Computed values

harmonic transition-state theory on RPBE//rev-vdW-DF2 gives BBr$_{3}$(ads) → BBr$_{2}$(ads) + Br(ads) on the Mo(110) surface (remark: the saddle is mainly another motion than the bond's breaking; a reactant or product has no intact minimum) a base-10 logarithm of the forward reaction rate constant in s⁻¹ at 200 °C of 11.1, a base-10 logarithm of the forward reaction rate constant in s⁻¹ at 300 °C of 11.3, a base-10 logarithm of the forward reaction rate constant in s⁻¹ at 400 °C of 11.5 and a log10 of the reactive sticking probability at 300 °C of -6.1. harmonic transition-state theory on optB88-vdW//rev-vdW-DF2 gives CHNC(ads) → CH(ads) + CN(ads) on Ru(10$\bar{1}$1) (remark: the same calculation in rev-vdW-DF2 missed its lab check on barriers) a base-10 logarithm of the forward reaction rate constant in s⁻¹ at 200 °C of 10.0, a base-10 logarithm of the forward reaction rate constant in s⁻¹ at 300 °C of 10.6, a base-10 logarithm of the forward reaction rate constant in s⁻¹ at 400 °C of 11.0 and a log10 of the reverse rate constant in s⁻¹ at 300 °C, per site at unit coverages of -3.1.